Simulation summary

## intermetallic Pt₅Ag₃ in Cm
PBEsol results
density of states within about 0.4 eV of the Fermi level: 0.758 states/eV per atom

## intermetallic Ca₃Ga₄Al₂ in C2/m, neutral vacancy on the Ga sublattice (VGa) (4-fold site), 27 atoms per supercell
r²SCAN+SOC results
density of states within about 0.4 eV of the Fermi level: 0.349 states/eV per atom

## Ni₃Ge₂ (nickel germanide) in P2/c, Ge-site As (AsGe) (6-fold site), 1-in-12 replacement
r²SCAN+rVV10 results
density of states within about 0.4 eV of the Fermi level: 0.483 states/eV per atom

## intermetallic Pt₂Pd in I4/mmm, neutral vacancy on the Pt sublattice (VPt), 27 atoms per supercell
r²SCAN-L results
density of states within about 0.4 eV of the Fermi level: 1.508 states/eV per atom

## intermetallic Pt₇Cu in Fm3̄m
r²SCAN+SOC results
density of states within about 0.4 eV of the Fermi level: 1.068 states/eV per atom

## intermetallic Ca₂Au₄Zn₃Ga in C222
PBEsol results
density of states within about 0.4 eV of the Fermi level: 0.412 states/eV per atom

## intermetallic Y₃IrNi₂Al₃ in P31m, neutral Al self-interstitial (Alᵢ), 27 atoms per supercell
HSEsol results
density of states within about 0.4 eV of the Fermi level: 0.469 states/eV per atom

## Mo2 S5 Se3 Ti2 in P3m1, neutral vacancy on the S sublattice (VS) (site 4 of 5), 36 atoms per supercell
r²SCAN+D3(BJ) results
density of states within about 0.4 eV of the Fermi level: 0.343 states/eV per atom